First-principles data

When initially bare Si0.5Ge0.5(100), with buckled dimers (p(2×2)), after adsorbing 0.8 HF per nm² (1.23 nm² cell) is calculated with r²SCAN+rVV10 (remark: from a provisional projection; one random arrangement of the alloy), the ICOHP_avg of unbroken back bonds to Ge and Si (pre-modification, surface Si that bonds to 1 added F) is -5.58 eV and the average ICOHP per intact back bond to Ge or Si on the modified surface, for surface Si coordinated by 1 added F is -5.36 eV.